Calculated properties

Task: estimate the PBEsol on HSE06 geometries result for the vacancy-vacancy pair (VC–VSi) in 3C-CSi in F-43m (3C host, spin-1 defect in charge state 0, symmetry close to C_3v).
Answer: total net spin on carbon atoms 1.81 electrons and total net spin on silicon atoms 0.19 electrons